{"formula": "trigonal RbPtO6I", "sg": "P312, #149", "xc": "DFT-PBEsol", "remark": "doubtful", "orientationally averaged effective hole mass (harmonic average) [m_0]": 6.321}
{"formula": "orthorhombic Ta2SbO7F", "sg": "Cmmm, #65", "xc": "DFT (LDA)", "remark": "doubtful", "orientationally averaged effective hole mass (harmonic average) [m_0]": 2.207}
{"formula": "MgSc2SnO6", "sg": "P-3m1", "xc": "r²SCAN+D3(BJ)-ATM", "orientationally averaged effective hole mass (harmonic average) [m_0]": 1.908}
{"formula": "Tl5In3Zr2Te8", "sg": "P1", "xc": "DFT-r2SCAN", "orientationally averaged effective hole mass (harmonic average) [m_0]": 0.428, "alloy formation enthalpy from the C2/m parent compounds Tl4ZrTe4 and In4ZrTe4 [meV atom⁻¹]": -2.570}